Computed values

Calculations on Li2RuCuAs2 in P4/nmm with r²SCAN+rVV10 yield a V/N of 15.8 Å^3/atom.
Calculations on AuCsCl₂ in P4/mmm with r²SCAN+rVV10 yield a V/N of 37.2 Å^3/atom.